Computed values

## thermal CoSi2 ALD cycle Co(iPr-DAD)2/purge/Si2H6/purge on Co/Si-terminated CoSi2(110), doses: 10 Pa for 2 s then 100 Pa for 10 s, with 5 s purges, iPr-dad: 1,4-diisopropyl-1,4-diazabutadiene
a mean-field microkinetic model on r2SCAN+rVV10//rev-vdW-DF2 (worse than guessing on published processes) results
remark: this model missed its lab check; the model has no sink for the precursor's carbon, so any that stays limits growth; no growth of CoSi2, with solid Si3N4 favoured; that may be false, as this functional puts deposition too far uphill
net Co growth per cycle (400 °C): 0.00 atoms/nm²
net Si growth per cycle (400 °C): 0.00 atoms/nm²